formula; space group; case; functional; remark; result; measured
SiGeS4; #82; -3% biaxial strain in the (100) plane; HSE06; -; computed band gap 3.63 eV; -
C12H4P2Se2; #2; at 6 GPa; r2SCAN+D3(BJ); doubtful: the cell isn't fully relaxed; volume 11.2 Å³ per atom; -
C32H22O2; P21/c; at 2 GPa; PBEsol+D3(BJ); -; hole mass (harmonic mean over directions) 0.719 m_e; -
intermetallic LaMnAl6; #123; spins alternating (110) planes; r2SCAN; -; volume 19.6 Å³ per atom; -
Y4Ti3O12; R-3; -; HSE06; -; volume 11.2 Å³ per atom; -
CrCoPt6; P4mm; +1% biaxial strain in the (001) plane; HSEsol; -; "density of states within about 0.4 eV of the Fermi level 0.617 states/eV per atom; largest spin moment on one atom 3.450 μB"; -
Ge3Si13; #160; on the lattice of Sn3Si13; PBEsol; -; mean electron effective mass 0.28 electron masses; -
MgZn3Se2Te2; Cmm2; -; PET-MAD-S 1.6 (machine-learned potential); without LO-TO splitting; highest zone-center phonon frequency 287 cm⁻¹; -
intermetallic Ru4Ir5; #139; -; r2SCAN; -; computed band gap 0.00 eV; -
manganese oxide (MnO); #166; -1.2% biaxial strain in the (0001) plane; r2SCAN; -; net magnetic moment 0.00 μB per atom; -
intermetallic Cu4Ag3In3Sn2; #160; -; r2SCAN; -; density of states within about 0.4 eV of the Fermi level 0.329 states/eV per atom; -
strontium tantalum oxide (Sr6TaO8); #225; -1% biaxial strain in the (001) plane; r2SCAN; -; "density 5.299 g/cm³; mean distance to the nearest neighbour 2.293 Å; shortest distance from O to its first shell of neighbours 2.015 Å; longest distance from O to its first shell of neighbours 2.566 Å; strain normal to the (001) plane 0.645 %"; -
intermetallic RuMn2Al3; #123; -; r2SCAN; -; "density of states within about 0.2 eV of the Fermi level 0.382 states/eV per atom; spin polarisation near the Fermi level -19.76 %; largest spin moment on one atom 3.050 μB"; -
NaLiBeGeSe4; #82; -; SCAN0; -; computed smallest direct gap 4.319 eV; -
Ti2CrCN2; #42; at 4 GPa; r2SCAN; -; "longest distance from Ti to its first shell of neighbours 2.169 Å; change in volume -1.368 %"; -
Cu2FeGeSe4; #31; -; PBEsol; not the ground state; "density of states within about 0.4 eV of the Fermi level 0.430 states/eV per atom; spin polarisation near the Fermi level -54.27 %; largest spin moment on one atom 3.018 μB"; -
silver copper aluminum sulfide (AgCuAl2S4); #121; at 15 GPa; HSE06; -; mean electron effective mass 0.45 electron masses; -
intermetallic Co2Pd2Pt; #107; on the lattice of Co2Pd2Ni; HSE06; -; net magnetic moment 0.97 μB per atom; -
CoSnF6; I4/m; spins alternating (101) planes; r2SCAN; -; net magnetic moment 0.00 μB per atom; -
Ru2Ir9Co; P4/mmm; +1.2% biaxial strain in the (001) plane; r2SCAN; -; "density of states within about 0.4 eV of the Fermi level 0.878 states/eV per atom; spin polarisation near the Fermi level -3.05 %"; -
CmPd3; #221; -; PBEsol; -; volume 17.1 Å³ per atom; -
InSiO3; P-31m; -; HSE06; -; "lattice constant a 5.202 Å; lattice constant c 5.764 Å; density 4.694 g/cm³; mean distance to the nearest neighbour 1.762 Å; shortest distance from In to its first shell of neighbours 2.167 Å; longest distance from In to its first shell of neighbours 2.167 Å"; -
VClBr3; #31; at 1.5 GPa; r2SCAN+D3(BJ); -; "longest distance from Cl to its first shell of neighbours 2.134 Å; change in volume -11.12 %"; -
sodium indium fluoride (Na5InF8); #166; -; HSE06; -; computed band gap 6.71 eV; -
B2SbAs; #8; Cm order with 44% unlike pairs; RPA@r2SCAN; -; formation energy 0.11 eV per atom; -
niobium bismuth sulfide (Nb2BiS6); #12; -0.5% biaxial strain in the (001) plane; r2SCAN; -; "longest distance from Nb to its first shell of neighbours 2.533 Å; strain normal to the (001) plane 0.464 %"; -
Ti3TaAl2N2; P-3m1; -1% uniaxial strain along [11-20]; PET-MAD-S 1.6 (machine-learned potential); -; volume 13.2 Å³ per atom; -
intermetallic Zn2Al; #71; -; PBEsol; -; "density 5.822 g/cm³; mean distance to the nearest neighbour 2.711 Å; lattice constant a 2.810 Å; lattice constant b 3.931 Å; lattice constant c 8.146 Å; mean distance from the Zn site to its 12 nearest neighbours 2.768 Å"; -
PtZrSe3Te; #6; -1.5% uniaxial strain along [001]; HSE06; doubtful; computed band gap 0.31 eV; -
intermetallic CoPt2Al2; #44; on the lattice of CoAg2Al2; PBEsol; -; computed band gap 0.00 eV; -
CClN; #107; at 1.5 GPa; HSE06+D3; -; "lattice constant a 4.738 Å; lattice constant c 5.549 Å; density 1.639 g/cm³; mean distance to the nearest neighbour 1.304 Å; shortest distance from C to its first shell of neighbours 1.156 Å; longest distance from C to its first shell of neighbours 1.156 Å"; -
orpiment (As2S3); -; -; evGW0@r2SCAN; -; computed band gap 2.90 eV; band gap 2.5 eV (monoclinic)